First-principles data

According to MACE-MPA-0 (a learned potential that was trained on PBE), at its own relaxed structure and not DFT's, cubic Laves phase ytterbium dialuminide has a formation energy from the elements of -0.36 eV per atom.
According to PBE0, orthorhombic dicadmium stannate has a formation energy from the elements of -1.36 eV per atom.
At the RPBE level, smithsonite (ZnCO3) (R-3c) shows a formation energy from the elements of -1.27 eV per atom. In experiments on ZnCO3 (R-3c), the formation enthalpy is -812.78 kJ/mol (smithsonite, 298 K).
At the HSE06+D3 level, C15 ZrZn2 (Fd-3m) shows a formation energy from the elements of -0.37 eV per atom. Experiment gives ZrZn2 (Fd-3m) a formation enthalpy of -148 kJ/mol (298 K).